Computed values

Q: What does HSE06 give for a C-vacancy complex in silicon (Si) (charge +1, spin 1/2, about C3v symmetry, nucleus: Si with 4 Si at 2.35 to 2.41 Å, 3.75 Å from the atom with the most spin, mean of 6 alike) (remark: sensitive to the k-mesh; the isotropic part lacks core polarization)?
A: The eigenvalue of A(²⁹Si) closest to zero is -5.40 MHz, the ²⁹Si hyperfine parameter A_2 (principal values ordered by magnitude) is -5.84 MHz and the ²⁹Si HF tensor principal value A_ii (largest in magnitude) is -10.1 MHz.

Task: estimate the HSE06 result for Zn on the Si site in 4H-silicon carbide in P6_3mc, No. 186 (4H polytype, charge 0, spin 1, on the hexagonal site of Si, about Cs symmetry, nucleus: Si with 4 C at 1.87 to 1.90 Å, 1.87 Å from the atom with the most spin) (remark: the isotropic part lacks core polarization).
Answer: eigenvalue of A(²⁹Si) closest to zero 9.46 MHz, ²⁹Si hyperfine parameter A_2 (principal values ordered by magnitude) 11.5 MHz and ²⁹Si HF tensor principal value A_ii (largest in magnitude) 12.2 MHz

Q: What does HSE06 give for a silicon–nitrogen divacancy in beta-silicon nitride in P6_3/m, No. 176 (charge 0, spin 1/2, on the N site with 3 Si at a mean 1.73 Å, about Cs symmetry, nucleus: Si with 4 N at 1.73 to 1.74 Å, 4.04 Å from the atom with the most spin, mean of 2 alike) (remark: the isotropic part lacks core polarization)?
A: The eigenvalue of A(²⁹Si) closest to zero is -1.22 MHz, the ²⁹Si hyperfine parameter A_2 (principal values ordered by magnitude) is -1.49 MHz and the ²⁹Si HF tensor principal value A_ii (largest in magnitude) is -2.97 MHz.